Q: What does r2SCAN give for rhombohedral PbSeTeZn (R3m, #160)?
A: The volume is 33.5 Å³/atom.

Task: estimate the PET-OMAD-S (machine-learned potential) result for MgSnCu3Ag (R3m).
Answer: shear modulus (Hill average) 41.91 GPa, Young's modulus (Hill average) 110.1 GPa, elastic constant C11 161.1 GPa, elastic constant C12 69.07 GPa, elastic constant C13 69.00 GPa and elastic constant C33 151.5 GPa

Q: What does OFR2 give for monoclinic ordered Ga$_{0.2}$Al$_{0.8}$Sb (Cm, #8)?
A: The hole mass (harmonic mean over directions) is 0.173 m_e.

Q: What does r2SCAN give for tetragonal CoMg$_{5}$ (P4/mmm, #123)?
A: The resistivity from phonons at 300 K (in the basal plane) is 6.481 μΩ cm, the resistivity from phonons at 300 K (along c) is 6.263 μΩ cm, the electron-phonon coupling constant λ is 0.172 and the electrons' mean free path at 300 K is 22.41 nm.

Q: What does PBEsol give for BeAg2SnSe4 (I-4)?
A: The hole mass (harmonic mean over directions) is 0.183 m_e.

Task: estimate the HSE06 result for orthorhombic AsNiSb (Pmn2$_{1}$, #31).
Answer: density of states within about 0.2 eV of the Fermi level 0.330 states/eV per atom

Task: estimate the optB88-vdW result for ZrMoN2 (Pmmn) (remark: doubtful: it includes the strain energy of another functional's geometry).
Answer: formation energy -1.36 eV/atom

Q: What does LDA give for monoclinic Cu$_{2}$MgS$_{3}$SeSi (Cm, #8)?
A: The calculated band gap is 1.37 eV.

Task: estimate the PET-OMat-S (machine-learned potential) result for MgZn3S2Te2 (C2) (-1.6% uniaxial strain along [100]) (remark: without LO-TO splitting).
Answer: highest zone-center phonon 335 cm-1

Q: What does PBEsol give for In3Al2P2Sb3 (R3m) (+1.5% biaxial strain in the (0001) plane)?
A: The lowest optical phonon at the zone centre (negative if imaginary) is 29.28 cm⁻¹.

Task: estimate the PBEsol result for MgLaCuAu (R3m).
Answer: resistivity at 300 K 23.7 μΩ cm

Task: estimate the PBEsol result for cubic MoRuTi$_{2}$ (Fm$\bar{3}$m, #225) (remark: without LO-TO splitting).
Answer: highest zone-center phonon 273 cm-1

Q: What does PBEsol give for Na2S (Pnma)?
A: The formation energy is -1.05 eV/atom.
Measurements on Na2S (cubic, Fm-3m) find a formation enthalpy of -372 kJ/mol (298 K).

Q: What does r2SCAN give for rhombohedral MgGeN$_{2}$ (magnesium germanium nitride) (R3m, #160) (uniaxial ε_[0001] = +1%, ε$_{⊥}$ = 0)?
A: The energy relative to the unstrained cell is 1.036 meV/atom and the uniaxial stress, positive in tension is 3.075 GPa.

Task: estimate the r2SCAN result for monoclinic MoNiSi$_{2}$ (Cm, #8).
Answer: volume 12.7 Å³/atom

Q: What does PET-OMat-S (machine-learned potential) give for rhombohedral ordered MnS$_{0.25}$Se$_{0.25}$Te$_{0.5}$ (R3m, #160)?
A: The elastic constant C44 is 8.80 GPa, the Poisson's ratio (Hill average) is 0.360, the longitudinal speed of sound in a polycrystal is 3.370 km/s, the transverse speed of sound in a polycrystal is 1.575 km/s and the elastic Debye temperature is 174.7 K.